Computed values

With r2SCAN, we obtain for a neutral Si vacancy in Pd8Si2S (P-1) (33-atom cell) a mean radial displacement of the defect's first coordination shell (positive outward) of -0.008 Å and a largest atomic shift in the host crystal of 0.397 Å.

With SevenNet-l3i5 (machine-learned potential), we obtain for rhombohedral YNi4Ga2Al (R-3m) a modulus of rigidity (Hill average) of 33.71 GPa, a VRH-averaged elastic modulus E of 92.92 GPa, an elastic stiffness c11 of 197.6 GPa, an elastic stiffness c12 of 120.3 GPa, an elastic stiffness c13 of 96.15 GPa and an elastic stiffness c33 of 148.4 GPa.

Calculations on monoclinic PdRh3Ni (Cm) with r2SCAN yield an average distance from Rh to its 12 nearest neighbors of 2.666 Å and an average distance from Pd to its 12 nearest neighbors of 2.674 Å.

With mBJ, we obtain for orthorhombic ZnAlNO (Pca2_1) a strong-absorption onset (α = 10 μm⁻¹) of 5.138 eV, a reflectivity at 589 nm of 9.274 %, a n(589 nm) of 1.876, an imaginary refractive index (589 nm) of 0.000, a n(193 nm) of 2.119 and an imaginary refractive index (193 nm) of 0.287.

Calculations on a (100)-oriented surface of tetragonal BaAgBi (P4/nmm) (7.5 Å thick layer) with HISS+SOC yield a calculated lowest direct band-gap energy E_dir of 0.571 eV.

Calculations on Zr substituting for W in TaW2Mo5 (I4/mmm) (1 in 8) with PBEsol yield an electronic DOS in a window of about ±0.4 eV centered on the Fermi energy of 0.484 states/eV per atom.

With HISS, we obtain for Au incorporated on the Ag sublattice in monoclinic Mo7Ag (C2/m) (1 in every 4 substituted) an electronic DOS in a window of about ±0.4 eV centered on the Fermi energy of 0.444 states/eV per atom.

Calculations on Pt incorporated on the Cu sublattice (site 2 of 2) in triclinic MgCu2Zn10 (P-1) (1 in every 4 substituted) with MACE-MPA-0 (machine-learned potential) (remark: doubtful) yield a substitutional energy of -1.0 eV.